formula, symmetry, system, theory, remark, result
Ca4TeSF4, "Cmmm, no. 65", +2.4% uniaxial deformation along [010], DFT-HSE06, -, theoretical band gap 3.2 eV
MoWCoNi2Si4, "C2, no. 5", under 12 GPa pressure, r²SCAN+SOC, -, theoretical band gap 0.0 eV
BeMg2SSe2, "Imm2, no. 44", -, DFT-PBEsol, -, lowest optical phonon at the zone centre (negative if imaginary) 59.98 cm⁻¹; mean electronic relative permittivity 5.034; long-wavelength refractive index (mean over directions) 2.244
Ba2Ag2HfSe4S, "Cm, no. 8", -, DFT-PBEsol, -, volume 25 Å³ per atom
Co-Ti-Al compound Co2Ti3Al3, "P4/mmm, no. 123", -, PET-OMat-S (machine-learned potential), -, volume 14 Å³ per atom
MnRu2Al3, P4/mmm, -, DFT-PBEsol, without LO-TO splitting, top optical phonon 355 cm⁻¹
copper chromium oxide (CuCrO4), "Cmcm, no. 63", +0.8% uniaxial deformation along [100], DFT-HSE06, -, net moment 0.2 μB per atom
CsICl6, "R-3, no. 148", -, DFT-HSE06, -, density 2.881 g/cm³; mean distance to the nearest neighbour 2.624 Å; lattice constant a 10.16 Å; lattice constant c 9.145 Å; mean distance from the Cl site to its first shell of neighbours 2.469 Å